DFT results

1. TaNb₄Si₃ (#140), (100) face, 10.0 Å thick: DFT (r2SCAN) E_surf 2.66 J/m2
2. CrIr (#123), (110) face, 13.1 Å thick: TASK (remark: doubtful: the run may have ended in a false, metastable or unconverged electronic or spin state) spin polarization ratio near the Fermi energy 51.65 %, largest on-site spin moment 3.714 μB
3. Ru₅Rh (#155), neutral carbon at an interstitial site (Cᵢ), 24-site supercell: hybrid DFT (HSE06) average DOS within approximately ±0.4 eV of the Fermi level 0.686 states/eV per atom
4. Zr₂IrZn (#11), (010) face, 6.5 Å thick: SG4 average DOS within approximately ±0.2 eV of the Fermi level 0.784 states/eV per atom
5. blue gold (AuIn₂), iridium at the indium position (Ir_In), substitution level 1/16: MS-B86bl (remark: doubtful) average DOS within approximately ±0.4 eV of the Fermi level 0.396 states/eV per atom
6. Zr₃IrNi₂Zn₃ (#189), manganese at the nickel position (Mn_Ni), substitution level 1/6: DFT (r2SCAN) average DOS within approximately ±0.4 eV of the Fermi level 0.711 states/eV per atom
7. Pd₆Ag₅Bi (#65), (010) face, 18.7 Å thick: DFT (PBEsol) E_surf 1.42 J/m2
8. cesium hydrosulfide (#87), (101) face, 18.0 Å thick: rMS-RPBEl EA 0.62 eV
9. CdMgZn₃O₅ (#1): DFT (r2SCAN) electron effective mass 0.21 m_e
10. uranium nitride chloride (#129): PBEsol+U largest on-site spin moment 2.001 μB
11. Hf₂Ge (#189), neutral hydrogen at an interstitial site (Hᵢ), 27-site supercell: DFT (PBEsol) average DOS within approximately ±0.4 eV of the Fermi level 0.437 states/eV per atom
12. V₂CSn MAX phase, (112̄0) face, 7.7 Å thick: HISS work function Φ 4.00 eV